First-principles data

- monoclinic zirconium dioxide [P2_1/c], (Ga_Zr + Ta_Zr) complex, charge -1, spin 1/2, about C1 symmetry, nucleus: Zr with 7 O at 2.04 to 2.28 Å, 3.42 Å from the atom with the most spin: PBEsol on HSE06 geometries (remark: not checked against measurements) quadrupolar coupling constant of ⁹¹Zr -21.3 MHz